DFT results

r2SCAN meta-GGA run on orthorhombic Sr₂Sn₃Ge (Pmm2) finished: tin 5s occupation number per atom = 1.5, barycentre of the filled part of the Sn 5s band referenced to the Fermi energy = -7.25 eV, tin 5p occupation number per atom = 3.0, barycentre of the filled part of the Sn 5p band referenced to the Fermi energy = -2.49 eV, germanium 4s occupation number per atom = 1.6, barycentre of the filled part of the Ge 4s band referenced to the Fermi energy = -8.35 eV
r2SCAN meta-GGA run on SrAg6Al2 (P4/mmm) finished: silver 4d occupation number per atom = 9.8, barycentre of the filled part of the Ag 4d band referenced to the Fermi energy = -4.95 eV, aluminum 3p occupation number per atom = 2.8, barycentre of the filled part of the Al 3p band referenced to the Fermi energy = -2.38 eV
r2SCAN meta-GGA run on orthorhombic BaRhPdAl₅ (Imm2) finished: barium 5p occupation number per atom = 5.9, barycentre of the filled part of the Ba 5p band referenced to the Fermi energy = -13.17 eV, rhodium 4d occupation number per atom = 8.6, barycentre of the filled part of the Rh 4d band referenced to the Fermi energy = -2.98 eV, palladium 4d occupation number per atom = 9.3, barycentre of the filled part of the Pd 4d band referenced to the Fermi energy = -4.19 eV
r2SCAN meta-GGA run on orthorhombic ZrTiCo₁₁ (Imm2) finished: zirconium 4d occupation number per atom = 3.2, barycentre of the filled part of the Zr 4d band referenced to the Fermi energy = -2.63 eV, titanium 3d occupation number per atom = 3.0, barycentre of the filled part of the Ti 3d band referenced to the Fermi energy = -2.49 eV, cobalt 3d occupation number per atom = 7.7, barycentre of the filled part of the Co 3d band referenced to the Fermi energy = -2.92 eV
r2SCAN meta-GGA run on rhombohedral CaNi₁₂P₆ (R3̄m) finished: nickel 3d occupation number per atom = 8.9, barycentre of the filled part of the Ni 3d band referenced to the Fermi energy = -2.58 eV, phosphorus 3p occupation number per atom = 3.9, barycentre of the filled part of the P 3p band referenced to the Fermi energy = -5.82 eV
r2SCAN meta-GGA run on rhombohedral Ag₃Bi₃AlS₈ (R3̄m) finished: silver 4d occupation number per atom = 9.8, barycentre of the filled part of the Ag 4d band referenced to the Fermi energy = -3.45 eV, bismuth 6s occupation number per atom = 1.9, barycentre of the filled part of the Bi 6s band referenced to the Fermi energy = -10.39 eV, bismuth 6p occupation number per atom = 2.2, aluminum 3p occupation number per atom = 1.7
r2SCAN+rVV10 run on C22H28MgN2O10 (P-1) finished: nitrogen 2p occupation number per atom = 3.6, mean energy of the filled nitrogen 2p states measured from the valence band edge = -3.83 eV, hydrogen 1s occupation number per atom = 0.6, mean energy of the filled hydrogen 1s states measured from the valence band edge = -5.87 eV, carbon 2p occupation number per atom = 2.7, mean energy of the filled carbon 2p states measured from the valence band edge = -4.68 eV
r2SCAN+U run on monoclinic CsBaCrO₄ (P2₁/m) finished: cesium 5p occupation number per atom = 5.9, mean energy of the filled cesium 5p states measured from the valence band edge = -8.94 eV, barium 5p occupation number per atom = 5.9, mean energy of the filled barium 5p states measured from the valence band edge = -12.51 eV, chromium 3d occupation number per atom = 3.9, mean energy of the filled chromium 3d states measured from the valence band edge = -4.97 eV
r2SCAN+rVV10 run on monoclinic C₁₄H₁₂Cl₄Sn (C2/c) finished: chlorine 3p occupation number per atom = 5.3, mean energy of the filled chlorine 3p states measured from the valence band edge = -2.93 eV
r2SCAN meta-GGA run on triclinic ZnInGaSeS₃ (P1) finished: zinc 3d occupation number per atom = 10, mean energy of the filled zinc 3d states measured from the valence band edge = -6.04 eV, indium 5s occupation number per atom = 1.0, mean energy of the filled indium 5s states measured from the valence band edge = -5.96 eV, indium 5p occupation number per atom = 1.5, gallium 4s occupation number per atom = 1.0
r2SCAN meta-GGA run on tetragonal BaY₂In₃ (P4/mmm) finished: indium 5p occupation number per atom = 2.4, barycentre of the filled part of the In 5p band referenced to the Fermi energy = -1.83 eV
r2SCAN meta-GGA run on tetragonal TiFe₆Ga (P4/mmm) finished: titanium 3d occupation number per atom = 3.0, barycentre of the filled part of the Ti 3d band referenced to the Fermi energy = -2.36 eV, iron 3d occupation number per atom = 6.8, barycentre of the filled part of the Fe 3d band referenced to the Fermi energy = -2.68 eV, gallium 4s occupation number per atom = 1.3, barycentre of the filled part of the Ga 4s band referenced to the Fermi energy = -7.70 eV
r2SCAN meta-GGA run on monoclinic KNa₂ZrF₈ (P2/m) finished: potassium 3p occupation number per atom = 6.0, mean energy of the filled potassium 3p states measured from the valence band edge = -8.94 eV, zirconium 4d occupation number per atom = 1.5, mean energy of the filled zirconium 4d states measured from the valence band edge = -2.16 eV, fluorine 2p occupation number per atom = 5.6, mean energy of the filled fluorine 2p states measured from the valence band edge = -1.02 eV
r2SCAN+rVV10 run on NaSmSe2 (R-3m) finished: samarium 5d occupation number per atom = 1.8, selenium 4p occupation number per atom = 4.9, mean energy of the filled selenium 4p states measured from the valence band edge = -1.55 eV
r2SCAN+rVV10 run on monoclinic C₅H₁₃ClN₂O (P2₁) finished: nitrogen 2p occupation number per atom = 4.0, mean energy of the filled nitrogen 2p states measured from the valence band edge = -6.11 eV, chlorine 3p occupation number per atom = 5.7, mean energy of the filled chlorine 3p states measured from the valence band edge = -0.64 eV
r2SCAN meta-GGA run on rhombohedral Fe₃Co₂Ga₃ (R3m) finished: gallium 4p occupation number per atom = 2.6, barycentre of the filled part of the Ga 4p band referenced to the Fermi energy = -4.27 eV